DFT results

When Sc substituting for Cu in Pt2CuAl (space group P4/mmm) (1 in 8) is calculated with HSE06 hybrid DFT, the density of states within about 0.4 eV of the Fermi level is 0.205 states/eV per atom.
When Au at the Cu position in CuSr2Ba2 (space group P4/mmm) (12.5% Au) is calculated with HSEsol, the density of states within about 0.4 eV of the Fermi level is 0.870 states/eV per atom.
When Bi at the Sn position in Sn3Sc5 (space group P63/mcm) (1 in 12) is calculated with r2SCAN meta-GGA, the density of states within about 0.4 eV of the Fermi level is 0.689 states/eV per atom.
When Sc at the Al position (6-fold site) in Al3Pt2 (space group P-3m1) (1 in 18) is calculated with r2SCAN+SOC, the density of states within about 0.4 eV of the Fermi level is 0.202 states/eV per atom.
We ran r2SCAN+SOC on P at the C position (site 1 of 3) in Zr8C5N3 (space group R-3m) (20% P) and found that its density of states within about 0.4 eV of the Fermi level is 0.258 states/eV per atom.
We ran DFT (PBEsol) on Ni at the Co position (next to 8 Co and 4 Pd) in Pd3Co5 (space group I4/mmm) (5% Ni) and found that its density of states within about 0.4 eV of the Fermi level is 1.131 states/eV per atom, its spin polarisation near the Fermi level is -70.70 % and its largest spin moment on one atom is 1.854 μB.
When Al3NiPtCo (space group P4/mmm) is calculated with r2SCAN+rVV10, the density of states within about 0.4 eV of the Fermi level is 0.413 states/eV per atom.
When Zn substituting for Mn in MnAl12 (space group Im-3) (1 in 4) is calculated with DFT (PBEsol), the density of states within about 0.4 eV of the Fermi level is 0.362 states/eV per atom.
When Zr substituting for Y in YCu3Al2 (space group Cmmm) (1 in 6) is calculated with DFT (PBEsol), the density of states within about 0.4 eV of the Fermi level is 0.391 states/eV per atom.
When hcp copper (space group P63/mmc) is calculated with SCAN, the density of states within about 0.4 eV of the Fermi level is 0.336 states/eV per atom.
When Ag substituting for Zn in PdCu6Zn (space group P-6m2) (1 in 6) is calculated with r2SCAN meta-GGA, the density of states within about 0.4 eV of the Fermi level is 0.309 states/eV per atom.
We ran HSE06 hybrid DFT on a neutral Mo-on-Ti antisite (site 1 of 2) in TiMoSiC3 (space group P3m1) (48-atom cell) and found that its density of states within about 0.4 eV of the Fermi level is 0.258 states/eV per atom.
When a neutral vacant Zn site (13-fold site) in Zn5Ag2Ni (space group I4/mmm) (32-atom cell) is calculated with r2SCAN meta-GGA, the density of states within about 0.4 eV of the Fermi level is 0.262 states/eV per atom.
When Zr substituting for Pd in B2 PdAl (space group Pm-3m) (1 in 16) is calculated with r2SCAN+SOC, the density of states within about 0.4 eV of the Fermi level is 0.399 states/eV per atom.
We ran r2SCAN meta-GGA on a neutral vacant Sb site in Au2GeSb (space group R-3m) (28-atom cell) (remark: doubtful: the cell's symmetry or starting geometry may have kept it from a lower structure) and found that its density of states within about 0.4 eV of the Fermi level is 0.490 states/eV per atom.
When a neutral Sc-on-Y antisite defect in Rh3Sc2Y (space group P4/mmm) (24-atom cell) is calculated with r2SCAN meta-GGA, the density of states within about 0.4 eV of the Fermi level is 0.414 states/eV per atom.